Calculated properties

DFT-PBEsol gives the (001) surface of orthorhombic BaMgAg (space group Pnma, #62) (17.9 Å film) a work function of 2.3 eV.
HSEsol gives the (11-20) surface of TaNb2WC4 (space group R3m) (6.3 Å film) a work function of 4.2 eV.
DFT-PBEsol gives the (110) surface of tetragonal Ir4Zn5 (space group I4/mmm, #139) (11.2 Å film) a work function of 5.2 eV.
DFT-r2SCAN gives a slab cut parallel to the (010) plane of W2MoVO8 (about 10 Å thick (on the ordered crystal's own axes), with Se for the outermost O) (remark: doubtful) a work function of 4.8 eV.
WC gives the (0001) surface of rhombohedral TiW3 (space group R-3m, #166) (3.7 Å film) a work function of 3.2 eV.
DFT-PBEsol predicts that the (010) surface of monoclinic Y2IrNi (space group P21/m, #11) (8.1 Å film) has a work function of 3.5 eV.
DFT-r2SCAN gives the (100) surface of Ir3Zn (space group Imm2) (6.8 Å film) a work function of 4.7 eV.
HISS predicts that the (100) surface of tetragonal FeIr2Pt (space group I-4m2, #119) (3.8 Å film) (remark: doubtful) has a work function of 5.0 eV.
DFT-PBEsol predicts that the (010) surface of Hf3Mo2Pd (space group Cmmm) (20.6 Å film) has a work function of 4.5 eV.
DFT-PBEsol predicts that the (11-20) surface of Hf2AlC MAX phase (space group P63/mmc, #194) (4.9 Å film) has a work function of 3.7 eV.
DFT-PBEsol gives the (11-20) surface of hexagonal RuNi2Cu (space group P-6m2, #187) (5.1 Å film) a work function of 4.6 eV.
DFT-PBEsol gives a slab cut parallel to the (110) plane of AgIn5 (about 9 Å thick, with Zn for the outermost In) a work function of 4.1 eV.